compound; space group; system; theory; result
hexagonal YGaO3; P6_3cm; manganese replacing gallium, substitution level 1/6; optPBE-vdW; "calculated widest gap near the Fermi level 1.510 eV; calculated gap between filled and empty levels 1.510 eV"
rhombohedral ordered W0.5Mo0.5; R3; neutral tungsten vacancy (14-fold site), 32-atom host supercell; DFT (PBEsol); density of states within about 0.4 eV of the Fermi level 0.633 states/eV per atom